DFT results

## amorphous HfO2 surface with an OH density of 6.7 nm⁻², reaction O-H* + HfCp(NMe2)3 → O-Hf(C5H5)(NMe2)2* + HNMe2 (HfCp(NMe2)3 = (cyclopentadienyl)tris(dimethylamido)hafnium) at a full inhibitor layer of bis(dimethylamino)dimethylsilane (bound by SiMe2(NMe2)2 + H* → SiC4H12N* + C2H7N; 1.7 per nm²), 1.19 nm² cell, gas at 10 Pa
transition-state theory on ωB97M-V//r²SCAN+rVV10 results
remark: not checked against measurements; a product has no bond to the surface, and might desorb; a surface atom is drawn up, over an unknown barrier; one patch of a glass that a learned potential made; with estimated vibrations
log10 of the reverse rate constant in s⁻¹ (250 °C): 4.9

## clean W(110), reaction Mo(NtBu)2(NMe2)2 → Mo(NtBu)2(NMe2)* + NMe2* (Mo(NtBu)2(NMe2)2 = bis(tert-butylimido)bis(dimethylamido)molybdenum) at a full inhibitor layer of bis(dimethylamino)dimethylsilane (bound by SiMe2(NMe2)2 → SiC4H12N* + C2H6N*; 1.3 per nm²), 1.48 nm² cell, gas at 10 Pa
transition-state theory on r²SCAN+rVV10 results
remark: not checked against measurements; a product has no bond to the surface, and might desorb; the inhibitors move aside, over an unknown barrier; with estimated vibrations
log10 of the reverse rate constant in s⁻¹ (250 °C): -8.9